Simulation summary

Compound; System; Method; Result
GaN in the NaCl (B1) structure containing 25% calcium and 25% germanium on the metal sites; no applied stress, one SQS realization with cell contents Ga₂₄Ca₁₂Ge₁₂N₄₈; r²SCAN+rVV10; "effective coordination number around Ga 4.2; mean bond length at Ga sites 2.030 angstrom; effective coordination number around Ge 4.5; mean bond length at Ge sites 1.972 angstrom; effective coordination number around Ca 5.7; mean bond length at Ca sites 2.401 angstrom"
wurtzite GaN doped with 33.3% Lu on the cation sites; (0001)-oriented film at +2% biaxial strain, single Ga₃₂Lu₁₆N₄₈ special quasirandom structure; r²SCAN+rVV10; "effective coordination number around Ga 3.9; mean bond length at Ga sites 1.983 angstrom; effective coordination number around Lu 4.1; mean bond length at Lu sites 2.189 angstrom; effective coordination number around N 3.7; mean bond length at N sites 2.028 angstrom"
GaN in the NaCl (B1) structure containing 4.17% strontium and 4.17% silicon on the metal sites; no applied stress, one SQS realization with cell contents Ga₄₄Sr₂Si₂N₄₈; r²SCAN+rVV10; "effective coordination number around Ga 5.7; mean bond length at Ga sites 2.105 angstrom; effective coordination number around Si 5.9; mean bond length at Si sites 1.957 angstrom; effective coordination number around Sr 6.0; mean bond length at Sr sites 2.372 angstrom"
rock salt GaN with Li on 12.5% of the cation sites and Ta on 12.5% of the cation sites; stress-free, one quasi-random Ga36Li6Ta6N48 cell; r²SCAN+rVV10; "effective coordination number around Ga 5.6; mean bond length at Ga sites 2.096 angstrom; effective coordination number around Ta 5.5; mean bond length at Ta sites 2.075 angstrom; effective coordination number around Li 5.8; mean bond length at Li sites 2.212 angstrom"
(Ga, V) co-doped monoclinic HfO₂ (P21/c) with 9.38% Ga and 9.38% V on the cation sites; no applied stress, one SQS realization with cell contents Hf₂₆Ga₃V₃O₆₄; r²SCAN+rVV10; "effective coordination number around Ga 5.0; mean bond length at Ga sites 1.950 angstrom; effective coordination number around Hf 6.4; mean bond length at Hf sites 2.110 angstrom; effective coordination number around V 4.4; mean bond length at V sites 1.808 angstrom"
B3-type GaN with cation-site occupancies of 8.33% Zn and 8.33% Sn; no applied stress, one SQS realization with cell contents Ga₄₀Zn₄Sn₄N₄₈; r²SCAN+rVV10; "effective coordination number around Ga 4.0; mean bond length at Ga sites 1.947 angstrom; effective coordination number around Sn 4.0; mean bond length at Sn sites 2.050 angstrom; effective coordination number around Zn 4.0; mean bond length at Zn sites 2.022 angstrom"